{"formula": "reaction NbI5(g) + 2 SiHCl3(g) + 9/2 H2(g) → NbSi2(s) + 6 HCl(g) + 5 HI(g)", "xc": "CCSD(T) with measured sublimation enthalpies and rev-vdW-DF2's formation energy of the solid", "reaction enthalpy ΔH at T = 298 K [eV]": 5.04}
{"formula": "amorphous SiO2 with 4.1 Si-CH3 per nm²", "case": "surface O atom (bonded to Si, and to Zr of the adsorbate; 0.5 Å below the adsorbate-free surface's top heavy atom) beside reacted ZrCl4 (split into Cl3Zr (on O) and Cl (on Si)), coverage 0.69 per nm²", "xc": "PBEsol ΔSCF on r2SCAN+rVV10 geometries", "remark": "its lab check passed, but had no case like this; one small patch, and a learned potential made the glass; other products may be lower", "O 1s XPS peak position on a binding-energy scale zeroed at the adsorbate-free surface's vacuum level and calibrated with one measured line [eV]": 536.67, "E_B(O 1s) − E_B(substrate O 1s) [eV]": -0.64}
{"formula": "the reaction AlHCl2* → AlHCl* + Cl* on Ni(111)", "xc": "harmonic transition-state theory on RPBE//rev-vdW-DF2", "remark": "DFT didn't follow the whole path", "log10 of the forward rate coefficient in s⁻¹ at 200 °C": 11.8, "log10 of the forward rate coefficient in s⁻¹ at 300 °C": 11.9, "log10 of the forward rate coefficient in s⁻¹ at 400 °C": 12.0, "log10 of the reverse rate constant in s⁻¹ at 300 °C, per site at unit coverages": 11.1, "log10 of the reactive sticking probability at 300 °C": -0.1}
{"formula": "AlMe3 adsorbed on hydroxylated MgO(111), with 13.1 bridging OH per nm²", "case": "coverage 1.09 per nm², intact", "xc": "ωB97M-V//r2SCAN+rVV10", "remark": "not checked against measurements; counts from the monomer, though the vapour can be largely dimers", "adsorption energy, defined as E(adsorbate/surface) − E(surface) − E(free adsorbate) [eV]": -1.67}